| formula | space group | functional | result |
|---|---|---|---|
| Ta3Ni4Si4 | Immm | r2SCAN | product of resistivity and electron mean free path along the least favourable axis 21.0 ×10⁻¹⁶ Ω m² |
| Ba2Pt6SnP | C2/m | r2SCAN | product of resistivity and electron mean free path along the least favourable axis 44.6 ×10⁻¹⁶ Ω m² |
| Ag5Te4 | I4/m | r2SCAN | product of resistivity and electron mean free path along the least favourable axis 22.9 ×10⁻¹⁶ Ω m² |
| Ca2NiRuSn4 | Amm2 | r2SCAN | product of resistivity and electron mean free path along the least favourable axis 32.0 ×10⁻¹⁶ Ω m² |
| Ca6Pt5Ag | Cmmm | r2SCAN | product of resistivity and electron mean free path along the least favourable axis 29.5 ×10⁻¹⁶ Ω m² |
| Hf2AgN | Cmcm | r2SCAN | product of resistivity and electron mean free path along the least favourable axis 41.8 ×10⁻¹⁶ Ω m² |
| Cu2V7S12 | P-1 | r2SCAN | product of resistivity and electron mean free path along the least favourable axis 200 ×10⁻¹⁶ Ω m²; current spin polarisation P 100 % |
| La2InSn2 | P4/mbm | r2SCAN | product of resistivity and electron mean free path along the least favourable axis 30.0 ×10⁻¹⁶ Ω m² |
| SrCaPd2Zn2 | P-3m1 | r2SCAN | product of resistivity and electron mean free path along the least favourable axis 28.5 ×10⁻¹⁶ Ω m² |
| CoIrSe6 | P-1 | r2SCAN | product of resistivity and electron mean free path along the least favourable axis 471 ×10⁻¹⁶ Ω m² |
| Zr3Mn8Zn | P3m1 | r2SCAN | product of resistivity and electron mean free path along the least favourable axis 55.1 ×10⁻¹⁶ Ω m² |
| CeOs2B2 | Fddd | r2SCAN | product of resistivity and electron mean free path along the least favourable axis 24.7 ×10⁻¹⁶ Ω m²; current spin polarisation P -49 % |
| Cu3Ag7 | Cm | r2SCAN | product of resistivity and electron mean free path along the least favourable axis 10.2 ×10⁻¹⁶ Ω m² |
| CaMgZn | P-62m | r2SCAN | product of resistivity and electron mean free path along the least favourable axis 14.1 ×10⁻¹⁶ Ω m² |
| HfCuGaGe | P4/nmm | r2SCAN | product of resistivity and electron mean free path along the least favourable axis 12.5 ×10⁻¹⁶ Ω m² |
| Y3Ir2Zn | P4/mmm | r2SCAN | product of resistivity and electron mean free path along the least favourable axis 22.6 ×10⁻¹⁶ Ω m² |